Computed values

Crystal  Case  Method  Remark  Maximum void radius (center to nearest nucleus) at 21% strain [Å]  Largest lateral slip between neighbouring atoms (at 21% strain) [Å]
Σ3 (111)[1-10] symmetric tilt grain boundary in fcc Cu  pulled along its normal at 0 K with the lateral lattice held, 12-site bicrystal 2.5 Å across at its narrowest with boundaries 12 Å apart, 450 eV cutoff, strain counted from the clean bicrystal's length  r2SCAN  not fully relaxed  2.4  0.3